Task: estimate the rev-vdW-DF2 result for the reaction Co(acac)3* → Co(acac)2* + acac* on Co/Si-terminated CoSi(100) precovered with 14.1 Si per nm² (1.56 nm² cell, acac: acetylacetonate).
Answer: Co-O distance in the transition state (breaking bond) 2.23 Å, magnitude of the transition state's imaginary frequency (rigid slab) 85 cm-1, net Bader charge on the adsorbate in the transition state -1.33 e and zero-point correction to the forward barrier -0.08 eV

Task: estimate the HSE06 result for Ca on Al's site next to a vacancy of N in wurtzite AlN (P63mc) (charge -1, spin 1/2, about C1 symmetry, nucleus: Al with 3 N at 1.88 to 1.92 Å, with the most spin) (remark: the isotropic part lacks core polarization).
Answer: isotropic ²⁷Al hyperfine coupling a 378 MHz and axial ²⁷Al hyperfine coupling b (A∥ = a + 2b) 26.6 MHz

Q: What does rev-vdW-DF2 give for subsurface interstitial S under the Al-terminated γ-TiAl(110) surface (indices of the four-atom cell, 1.5 S atoms/nm², most stable site 2.15 to 5 Å deep) (remark: metastable, as a structure with a displaced host atom lies lower)?
A: The vibrational frequency of S in the fixed host (lowest of three modes) is 303 cm⁻¹, the vibrational frequency of S in the fixed host (middle of three modes) is 438 cm⁻¹ and the vibrational frequency of S in the fixed host (highest of three modes) is 453 cm⁻¹.

Q: What does r2SCAN molecular dynamics give for the N primary knock-on atom (PKA) in BN (boron nitride) (F-43m, No. 216) (bonded to 4 B, 184-atom cell at 0 K, kicked along [0.17 -1 0.01], 48° from pointing at a bonded neighbour, on a line that passes 0.6 Å from the N atom 3.6 Å ahead, one trajectory after a recoil of 29.7 eV)?
A: The distance of the struck atom from its site (at 26.17 fs) is 2.34 Å, the distance of the struck atom from its site (at 40.4 fs) is 2.57 Å, the distance of the struck atom from its site (at 58.54 fs) is 2.83 Å, the distance of the struck atom from its site (at 88.59 fs) is 3.06 Å and the distance of the struck atom from its site (at 130.35 fs) is 3.03 Å.

Task: estimate the r2SCAN on r2SCAN+rVV10 geometries result for a Cl atom (bonded to Ti of the surface) of the adsorbed product of the step TaCl5 → TaCl4* + Cl* on bare TiN(100) surface (coverage 0.86 per nm²) (remark: the product may have lower forms).
Answer: Bader charge of Cl (ground state) -0.67 e, Bader charge of Cl (with the core hole, counting its charge) -0.01 e and adsorbate's gain of Bader electrons with the core hole (which overstates the charge transfer) 0.51

Q: What does RPBE at r2SCAN's lattice give for the Sc–F complex (ScSi–FC) in 4H-silicon carbide (4H polytype, charge -1, C1 symmetry, atom: the defect's F, with 1 Si and 1 Sc as neighbours)?
A: The single-atom (Einstein) wavenumber (stiffest axis, with all other atoms held) is 687 cm-1.

Task: estimate the r2SCAN result for the vacancy–Si complex (VO–SiHf) in ferroelectric orthorhombic hafnium dioxide (charge +2, at a 3-fold site of O, C1 symmetry, local vibrational mode: the highest of 2, mainly a stretch of O-Si) (remark: the structure may be metastable in r2SCAN).
Answer: share of the mode's kinetic energy (on an O 1.67 Å from the defect's Si) 0.50, share of the mode's kinetic energy (on the defect's Si) 0.27 and share of the mode's kinetic energy (on an O 1.70 Å from the defect's Si) 0.03

Task: estimate the PBEsol result for the band of the Sn-H stretch of SnH bonded to three Si (one mode per cell) at the reacting site before the step H* + H* → H2(g) (at the two atoms of one dimer (Si-H and Sn-H)) on otherwise unpassivated Si(001)-2×1 surface (2.4 nm² cell) (remark: not checked against measurements; rough, from few k-points).
Answer: infrared intensity (per cell, summed over both in-plane directions) 89 km/mol

Task: estimate the result of a mean-field microkinetic model on r2SCAN+rVV10//rev-vdW-DF2 (worse than guessing on published processes) for the thermal ALD cycle MoF6 → purge → SiH4 → purge for Mo5Si3 on the Si-terminated (110) surface of Mo5Si3 (doses: 10 Pa for 2 s then 100 Pa for 10 s, with 5 s purges) (remark: this model missed its lab check; some by-products' volatility is assumed; saturation is unsure, as dense layers rebuild the surface; no growth of Mo5Si3; that may be false, as this functional puts deposition too far uphill; the amount may depend on the film's assumed reach).
Answer: net Mo growth per cycle (200 °C) 0.00 atoms/nm² and net Si growth per cycle (200 °C) 0.00 atoms/nm²

Task: estimate the binary-encounter-Bethe (BEB) theory on G0W0 levels//ωB97X-D3(BJ) result for gaseous COCl2 (name: carbonyl chloride) (remark: not checked against measurements).
Answer: electron energy at the peak of the ionization cross section 79 eV

Task: estimate the r2SCAN result for a Ga atom (neighbours O at 1.80, 1.83 and 1.90 Å; H at 1.67 Å; nearest metal Ga at 3.15 Å; 1.67 Å from the defect) at an O vacancy holding one H (charge 0; as H on metal; the missing O was bonded to 2 Ga and 1 Zn; nearest metals Ga at 2.0 Å, Zn at 2.0 Å, Ga at 2.1 Å, Ga at 3.4 Å and Zn at 3.9 Å) in amorphous In-Ga-Zn oxide (In:Ga:Zn = 1:3:2) (remark: a learned potential made the glass; this form is never the stable one in HSE06).
Answer: net s spin on the atom (in its PAW sphere) 0.007 electrons, net p spin on the atom (in its PAW sphere) 0.011 electrons and net d spin on the atom (in its PAW sphere) 0.003 electrons

Task: estimate the rev-vdW-DF2 result for the reaction MoP* → Mo* + P* on Mo/N-terminated β-Mo2N(001) (remark: this method puts whole depositions too far uphill).
Answer: reaction energy (each species adsorbed separately) 0.06 eV

Q: What does r2SCAN give for the vacancy–Mo complex (VS–MoW) in 2H-tungsten disulphide (2H polytype, at the measured lattice, charge 0, atom: W with 5 S at 2.36 to 2.40 Å and 1 Mo at 3.03 Å, 2.4 Å from the defect)?
A: The Bader charge of W (ground state) is 1.15 e and the change in the Bader charge of W (from the perfect crystal) is -0.21 e.

Q: What does HSE06 give for an O2 molecule at an interstitial site in amorphous InGaZnO with an In:Ga:Zn ratio of 2:1:2 (at a site beside a void where it rests at charge 0 as a triplet O2 molecule, with O bonded to no metal, and O bonded to no metal, Fermi level at the conduction band minimum, against O2 gas) (remark: a learned potential made the glass; not checked against measurements, and a related check on crystals missed; without dispersion; one site in one model; includes a lasting rearrangement of the glass)?
A: The formation energy (charge 0) is 1.30 eV.

Q: What does r2SCAN ΔSCF on r2SCAN+rVV10 geometries give for an O atom (in CHCuO2; bonded to C and Cu; one of 2 alike) of the adsorbed product of the step O-Cu(hfac)* + HCOOH → O-Cu(O2CH)* + Hhfac (earlier: Cu(hfac)2 binds at O-H and loses hfac as Hhfac) on (101)-oriented α-cristobalite SiO2 with a single-silanol surface concentration of 4.9 × 10¹⁴ cm⁻² (coverage 0.61 per nm²) (remark: not checked against measurements; the product may have lower forms)?
A: The core-level O 1s binding-energy shift (relative to O bonded to C in gaseous HCOOH) is -1.00 eV, the initial-state part of the O 1s shift (relative to O bonded to C in gaseous HCOOH) is 0.85 eV and the final-state (screening) part of the O 1s shift (relative to O bonded to C in gaseous HCOOH) is -1.85 eV.

Q: What does PBEsol on r2SCAN geometries give for an O vacancy (4.4 Å into the monoclinic HfO2(010) from the electrode's outer plane; nearest its centre are Hf at 2.0 Å, Hf at 2.0 Å and Hf at 2.1 Å) in a stack of MIM structure with a monoclinic HfO2(010) dielectric and TiN(001) electrodes (remark: atoms' shifts narrowly missed their lab check; one small model of the interface; the stack has a lower, rebuilt form)?
A: The initial-state Hf 4f binding-energy shift caused by the defect (one atom 3.5 Å from the defect's centre) is 0.01 eV, the initial-state O 1s binding-energy shift caused by the defect (one atom 3.7 Å from the defect's centre) is -0.04 eV and the initial-state O 1s binding-energy shift caused by the defect (one atom 3.8 Å from the defect's centre) is -0.04 eV.

Q: What does ωB97M-V//r2SCAN+rVV10 give for the reaction Zn(C2H5)2(g) + H* → ZnC2H5* + C2H6(g) (exchange with a surface group; the molecule's C atom bonds to the surface group's H atom, and the rest of the molecule stays on the surface) at a surface N atom on H-covered GaN(000-1) (H on three top atoms in four, 1.05 nm² cell) (remark: not checked against measurements)?
A: The activation barrier (from the adsorbed state) is 1.30 eV, the transition-state energy (relative to the separated reactants) is 0.00 eV, the reverse barrier (from the adsorbed products) is 1.19 eV and the overall barrier (largest rise from any state to a later one, desorption included) is 1.30 eV.

Q: What does LAK on r2SCAN geometries give for zinc-doped germanium (Fd-3m) with a substitutional dopant concentration of 6.8×10²⁰ cm⁻³ (1.56 at.%) (periodic array of neutral dopants, at the undoped r2SCAN lattice, no spin-orbit coupling, conduction band edge taken at L) (remark: not checked against measurements)?
A: The computed band gap of the undoped host is 0.754 eV.

Task: estimate the HSE06 on r2SCAN geometries result for a Ga atom (bonded to 4 O at 1.79 to 1.87 Å) in amorphous Ga2O3 (defect-free, quenched sample 7) (remark: such values missed their lab check; a learned potential made the glass).
Answer: quadrupole coupling C_Q of ⁷¹Ga -19.9 MHz

Task: estimate the r2SCAN result for In and La co-doped wurtzite AlN (8.33% and 8.33% of cation sites, respectively) (stress-free, one quasi-random Al40In4La4N48 cell, uniform polarization reversal through the layered hexagonal structure) (remark: the same calculation in r2SCAN+rVV10 missed its lab check; real films switch at far lower fields).
Answer: intrinsic coercive field from the path's steepest slope (forward) 34.8 MV/cm and intrinsic coercive field from the path's steepest slope (backward) 33.9 MV/cm

Task: estimate the r2SCAN result for atomic silicon adsorbed on the Si-terminated (101) surface of MoSi2 in the C11b structure (ideal cut, lowest-energy termination) (remark: not checked against measurements; this ideal face wouldn't be stable in equilibrium).
Answer: Vineyard attempt frequency (across [010]) 4.9 THz and magnitude of the saddle's imaginary frequency (across [010]) 2.7 THz

Q: What does r2SCAN give for a Zn atom (bonded to 4 O; 3.38 Å from the defect) at interstitial H (charge -1; as H on metal; nearest metals Zn at 1.6 Å, Zn at 1.8 Å, Ga at 2.5 Å, Zn at 3.1 Å and Zn at 3.3 Å) in amorphous 1:3:6 indium-gallium-zinc oxide (remark: such values missed their lab check; a learned potential made the glass; usually not the lowest form at this charge)?
A: The quadrupole coupling C_Q of ⁶⁷Zn is 19.4 MHz and the field-gradient asymmetry η is 0.71.

Task: estimate the RPBE result for an aluminum adatom on vanadium (110) (remark: the same calculation in r2SCAN+rVV10 missed its lab check on barriers; the slab's magnetism may be an artefact).
Answer: hopping diffusion barrier in the easiest direction 0.088 eV

Q: What does r2SCAN on HSE06 geometries give for the Te–O complex (TeAs–OAs) in GaAs (gallium(III) arsenide) (charge +1, spin 1/2, about C1 symmetry, nucleus: As with 4 Ga at 2.44 to 2.46 Å, 2.46 Å from the atom with the most spin) (remark: this charge is never the stable one; the isotropic part lacks core polarization; in a test radical the isotropic part was over 25% off the all-electron value)?
A: The isotropic ⁷⁵As hyperfine coupling a is 87.4 MHz and the axial ⁷⁵As hyperfine coupling b (A∥ = a + 2b) is 14.9 MHz.

Task: estimate the r2SCAN result for the C–C complex (CAs–CAs) in cubic boron arsenide (charge 0, Cs symmetry, local vibrational mode: the 2nd highest of 12 found about its light atoms) (remark: the structure may be metastable in r2SCAN; a nearby empty level may soften the modes too much; further local modes may be missing).
Answer: harmonic wavenumber 888 cm-1, harmonic wavenumber (64-site cell, one k-point) 883 cm-1, harmonic wavenumber (¹³C in place of ¹²C at both of the defect's C) 867 cm-1 and harmonic wavenumber (¹⁰B in place of ¹¹B at a B 1.63 Å from the defect's C) 898 cm-1

Q: What does r2SCAN give for an H atom (neighbours In at 1.76 Å (which has 4 O), Zn at 2.08 Å (4 O); nearest O at 2.53 and 2.71 Å) at interstitial H (charge -1; as H on metal; nearest metals In at 1.8 Å, Zn at 2.1 Å, Ga at 2.7 Å, Zn at 3.1 Å and Ga at 3.5 Å) in amorphous 3:2:1 indium-gallium-zinc oxide (remark: such values missed their lab check, which had only other elements; a learned potential made the glass; usually not the lowest form at this charge)?
A: The quadrupole coupling C_Q of ²H is 0.059 MHz and the field-gradient asymmetry η is 0.14.

Q: What does RPBE//r2SCAN+rVV10 give for the etch step *La + *OH + HCl(g) → *La-Cl + H2O(g) (HCl turning OH into H2O) on hydroxylated hexagonal La2O3(0001), with 10.0 OH per nm² (1.20 nm² cell) (remark: not checked against measurements; a higher saddle may lie on the way; includes a rearrangement after desorption; no saddle was found; the surface has many forms, and lower ones may exist; the surface is metastable, as it has a lower form)?
A: The overall barrier (largest rise from any state to a later one, desorption included) is 0.00 eV.

Q: What does r2SCAN give for H in an interstitial position (H_i) in TiSi2 (titanium disilicide) (Cmcm, No. 63) (remark: not checked against measurements)?
A: The formation energy relative to that of H's most stable site (extreme Si-rich limit, where a native defect costs no energy) is 0.39 eV.

Task: estimate the ωB97M-V/SMD//B3LYP-D4 result for the aqueous cleavage of the Si-Si bond of Si(SiH3)(OH)2-SiH3 (a cluster model of silicon) by HF2⁻ (1 further explicit water, etchant at 1 mol/L, associative path) (remark: this method missed its lab check; with so few waters the barrier may be far off).
Answer: gas-phase electronic part of the Gibbs energy barrier at 25 °C -102.0 kJ/mol, continuum solvation part of the Gibbs energy barrier at 25 °C 94.5 kJ/mol, zero-point part of the Gibbs energy barrier at 25 °C 8.6 kJ/mol, thermal enthalpy part of the Gibbs energy barrier at 25 °C -0.8 kJ/mol and entropic (-TΔS) part of the Gibbs energy barrier at 25 °C 51.3 kJ/mol

Q: What does r2SCAN-D4//ωB97X-D3(BJ) give for the gas-phase dissociation V(SiMe3)Cl3 → V(SiMe3)Cl2 + Cl (remark: not checked against measurements)?
A: The bond dissociation energy at 0 K is 3.93 eV.

Task: estimate the ωB97X-D3(BJ) result for Ta(CH3)3Cl2 + HCl → Ta(CH3)2Cl3 + CH4 (gas-phase protonolysis).
Answer: Ta-Cl distance (new bond in the first product) 2.32 Å, Ta-Cl Mayer bond order (new bond in the first product) 1.13, Hirshfeld charge on the Ta in the first product 0.65 e, H-C distance (new bond in the second product) 1.10 Å and H-C Mayer bond order (new bond in the second product) 1.00

Q: What does DD-RSH-CAM give for Br on O's site in alpha-MoO3 (Pnma) (on the 4c site with 1 Mo neighbours at a mean 1.67 Å) (remark: a lower state may be missing; the carriers may be the host's own; a charge may not be stable; this method missed its lab check)?
A: The transition level above valence band (+1/0) is 2.91 eV and the transition level below conduction band (+1/0) is 1.75 eV.